Simulation summary

Within r2SCAN+rVV10//rev-vdW-DF2, the reaction MoHCp(CO)3* + H* → MoH(CO)3* + CpH* on Mo(110) (remark: the same calculation in rev-vdW-DF2 missed its lab check; only an estimate, as no saddle converged; further bonds break past the saddle) is found to have an E_a relative to separately adsorbed reactants of 3.47 eV.